First-principles data

a Ge vacancy near the interface of GeO2 on Ge(001), 5.1 Å into the Ge from interface 1, at a site bonded to 4 Ge
functional: HISS
remark: one site in one model; one charge is only metastable; not converged with the cell's size; the same calculation in HSE06 missed its lab check
E_t − E_v (+1/0), Ge: -0.18 eV
E_t − E_v (-2/-3), Ge: 0.98 eV

missing O atom near the interface of a HfO2 film on Ge(001), 0.4 Å into the amorphous HfO2 from interface 1, the upper (001) face of Ge against HfO2, at a site bonded to 2 Ge + 1 Hf
functional: r2SCAN
remark: one site in one model; one charge is only metastable; includes a wider rearrangement of the stack; the carrier is trapped on other atoms nearby; the same calculation in HSE06 missed its lab check
E_t − E_v (+1/0), Ge: -0.29 eV